Formula & Case & Theory & Remark & Segregation energy from the film's middle (negative if favorable) [eV per Sr] \\
\hline
polar o-phase (Pca21) ZrO$_2$ (010) film with 6 layers of metal ions and vacuum on both sides & polar c axis, 2×1 surface cell (54 Å²), unpassivated, 1 Sr_Zr + 1 V_O per cell, Sr in the subsurface (second) cation layer & r2SCAN on r2SCAN+rVV10 geometries & the same calculation in r2SCAN+rVV10 missed its lab check; includes a rearrangement of a face with the dopants in the middle & 0.168 \\
a free-standing (100) film of 7 cation layers cut from rock salt (Fm-3m) MgO & 3×3 cell, bare, doped with 1 Sr for Mg per 79 Å² cell, dopants in the second cation layer & LDA on r2SCAN+rVV10 geometries & the same calculation in r2SCAN+rVV10 missed its lab check & -0.111 \\